MACE-MPA-0 (machine-learned potential) predicts that CuAu$_{7}$ (space group C2/m, no. 12) ((100) in-plane biaxial strain of +2%) has an E$_{strain}$ of 5.145 meV per atom and an average of the two in-plane principal stresses (tension taken as positive) of 2.232 GPa.
r²SCAN predicts that Fe3CoPt4 (space group C2/m) has a magnetic moment per atom of 1.64 μ_B/atom.
MACE-MPA-0 (machine-learned potential) predicts that Al$_{2}$LuYO$_{6}$ (space group P$\bar{3}$m1, no. 164) has a B$_{0}$ of 172 GPa.
LDA gives SnSb$_{7}$ (space group R3m, no. 160) a volume per atom of 29.2 Å³/atom.
r²SCAN predicts that Sc$_{2}$PCl (space group Fmmm, no. 69) (under 3 GPa) has a lattice parameter a of 6.939 Å, a lattice parameter b of 7.458 Å, a c lattice constant of 12.02 Å, a density ρ of 3.340 g cm⁻³ and a mean nearest-neighbour distance of 2.592 Å.
HSE03 predicts that B1 PbSe has a calculated bandgap energy of 0.70 eV. Experiment gives PbSe (Fm-3m) a band gap of 0.27 eV (approximate).
r²SCAN predicts that LaSc$_{3}$ (space group Fm$\bar{3}$m, no. 225) (remark: without LO-TO splitting) has a maximum zone-center phonon frequency (no LO-TO splitting) of 187 1/cm.
GGA-PBEsol gives cubic AlP (under uniaxial strain of -1.5% in the [110] direction) an E$_{strain}$ of 1.816 meV per atom and a uniaxial normal stress (compression negative) of -1.896 GPa.
r²SCAN predicts that Hf2TaNbN4 (space group P-6m2) (P-6m2 order with 40% unlike pairs) has a density ρ of 12.91 g cm⁻³ and a mean nearest-neighbour distance of 2.221 Å.
GGA-PBE predicts that Sn$_{2}$GeC (space group Pm, no. 6) has an average of the 4 shortest interatomic distances from the C site of 2.093 Å.
GGA-PBEsol predicts that Hf$_{2}$N (space group P4$_{2}$/mnm, no. 136) (under biaxial strain of +3.6% in the (001) plane, other dimensions fixed) has a mean nearest-neighbour distance of 2.245 Å, a shortest Hf–neighbor distance in the first coordination shell of 2.245 Å and a first-shell Hf bond distance (max.) of 2.310 Å.
HSE06@PBE gives ZrHfO$_{4}$ (space group P2$_{1}$, no. 4) ((100) in-plane biaxial strain of +0.8%) a calculated bandgap energy of 5.64 eV.
GGA-PBEsol gives spinel Sn3N4 (space group Fd-3m) a calculated bandgap energy of 0.47 eV. In experiments on Sn3N4 (Fd-3m), the band gap is 1.55 eV (γ, spinel).
SevenNet-l3i5 (machine-learned potential) predicts that Al$_{4}$Ni$_{2}$Ti$_{3}$ (space group C222, no. 21) has a wavenumber of the lowest-lying optical phonon at the Brillouin zone centre (negative if imaginary) of -99.23 1/cm.
GW (G0W0@PBEsol) gives Ga3AlP4 (space group Amm2) (at 6 GPa) a calculated bandgap energy of 2.02 eV.
PET-MAD-S 1.6 (machine-learned potential) predicts that Al3P2As (space group Cm) has a Voigt–Reuss–Hill shear modulus of 44.73 GPa, an aggregate Young's modulus Y (VRH) of 112.0 GPa, a highest phonon frequency at q = 0 for the cell used in the calculation of 428.6 1/cm and an energy relative to the Imm2 ordering of 1.739 meV per atom.